Crystal, Method, Remark, Result
antifluorite Na₂Te (111)/cubic Li₂Se (111) interface, r2SCAN+rVV10, -, ideal work of separation (W_sep) 0.29 J m-2; minimum interfacial distance 2.76 angstrom; dipole-induced potential shift at the interface -0.53 eV
R-3m Ba3Nb2O8(01-12) on P2/c InTaO4(11-1), r2SCAN+rVV10, -, ideal work of separation (W_sep) 1.12 J m-2; minimum interfacial distance 2.07 angstrom; dipole-induced potential shift at the interface -1.66 eV
"tetragonal AlInAs₂ (112) [zincblende (110)]/tetragonal InGaP₂ (112) [zincblende (110)] interface, fit 2", r2SCAN+rVV10, -, ideal work of adhesion 1.77 J m-2; minimum distance across the interface 2.37 angstrom; dipole-induced energy shift at the interface -0.08 eV
Ru (0001) on a Ta₃N₅ (011) (pseudobrookite structure) substrate, r2SCAN+rVV10, this method failed its lab check, separation work 2.18 J m-2; work of adhesion (lesser of the work of separation and twice the metal surface energy) 2.18 J m-2; wetting angle 109 deg
hcp Er (0001)/tetragonal Ba₂ZrO₄ (001) interface, r2SCAN+rVV10, this method failed a lab check: work of separation, ideal work of separation (W_sep) 1.49 J m-2
RuAl(110) on PdCoO2(01−12) (delafossite structure), r2SCAN+rVV10, this method failed its lab check, separation work 2.76 J m-2; work of adhesion (lesser of the work of separation and twice the metal surface energy) 2.76 J m-2; wetting angle 89 deg
tetragonal TeO₂ (101)/xenotime TbPO₄ (110) interface, r2SCAN+rVV10, -, ideal work of separation (W_sep) 0.73 J m-2; minimum interfacial distance 2.25 angstrom; dipole-induced potential shift at the interface -0.78 eV
zinc-blende ZnTe (111)B/rhombohedral GeSb₂Te₄ (0001) interface, r2SCAN+rVV10, -, ideal work of separation (W_sep) 0.37 J m-2; minimum interfacial distance 2.69 angstrom; dipole-induced potential shift at the interface 1.33 eV
rutile RuO₂ (110)/orthorhombic CaSc₂O₄ (001) interface, r2SCAN+rVV10, this method failed a lab check: work of separation, ideal work of separation (W_sep) 0.98 J m-2
Ag (001) on a Nb₂O₅ (111) (B-type pentoxide structure) substrate, r2SCAN+rVV10, this method failed a lab check: a work of adhesion's change between two substrates, separation work 0.73 J m-2; work of adhesion (lesser of the work of separation and twice the metal surface energy) 0.73 J m-2; wetting angle 116 deg
cubic NiMnSb (111)/tetragonal ZrO₂ (101) interface, r2SCAN+rVV10, this method failed a lab check: work of separation, ideal work of separation (W_sep) 1.37 J m-2
P212121 KAs(001) on I4/mmm Ba3In2O6(001), r2SCAN+rVV10, -, ideal work of separation (W_sep) 0.42 J m-2; minimum interfacial distance 2.47 angstrom; dipole-induced potential shift at the interface -0.66 eV
trigonal Ac₂O₃ (0001)/trigonal SrMg₂Bi₂ (0001) interface, r2SCAN+rVV10, -, ideal work of separation (W_sep) 1.10 J m-2; minimum interfacial distance 2.00 angstrom; dipole-induced potential shift at the interface -1.28 eV
Nb (110) on a Ti₅Si₃ (101̄0) (Mn5Si3 structure) substrate, r2SCAN+rVV10, -, separation work 4.14 J m-2; work of adhesion (lesser of the work of separation and twice the metal surface energy) 4.14 J m-2; wetting angle 48 deg; equilibrium interface separation deq 1.97 angstrom
Pm-3m CsPbBr3(100) on P63mc InN(11-20), r2SCAN+rVV10, -, ideal work of separation (W_sep) 1.00 J m-2; minimum interfacial distance 2.33 angstrom; dipole-induced potential shift at the interface -0.15 eV
cubic SrSe (100)/hexagonal Li₃As (0001) interface, r2SCAN+rVV10, -, ideal work of separation (W_sep) 0.47 J m-2; minimum interfacial distance 2.52 angstrom; dipole-induced potential shift at the interface 0.08 eV
Au (111) on a V-ended V₂AlC (0001) (211 MAX structure) substrate, r2SCAN+rVV10, this method failed its lab check, separation work 4.28 J m-2; work of adhesion (lesser of the work of separation and twice the metal surface energy) 2.45 J m-2; wetting angle 0 deg
cubic YSe (100)/rhombohedral LiPb (101̄1) interface, r2SCAN+rVV10, -, ideal work of separation (W_sep) 1.02 J m-2; minimum interfacial distance 3.12 angstrom; contact potential difference V_CPD -1.07 eV
fcc Pd (111)/hexagonal Na₃As (0001) interface, r2SCAN+rVV10, this method failed a lab check: work of separation, ideal work of separation (W_sep) 1.37 J m-2
I41/amd Sn(110) on F-43m ScNiBi(110), r2SCAN+rVV10, this method failed a lab check: work of separation, ideal work of separation (W_sep) 1.70 J m-2
I4/mmm Th2N2Te(101) on Fm-3m Li2S(111), r2SCAN+rVV10, -, ideal work of separation (W_sep) 1.06 J m-2; minimum interfacial distance 1.91 angstrom; dipole-induced potential shift at the interface -0.06 eV
hexagonal YCu₅ (101̄0)/anti-PbCl2-type Cs₂S (101) interface, r2SCAN+rVV10, this method failed a lab check: work of separation, ideal work of separation (W_sep) 0.76 J m-2
orthorhombic W₂C (010)/rhombohedral CaCN₂ (011̄2) interface, r2SCAN+rVV10, this method failed a lab check: work of separation, ideal work of separation (W_sep) 1.41 J m-2
hexagonal NbN (101̄0)/cubic TaN (100) interface, r2SCAN+rVV10, -, ideal work of separation (W_sep) 2.65 J m-2; minimum interfacial distance 1.91 angstrom; contact potential difference V_CPD 2.48 eV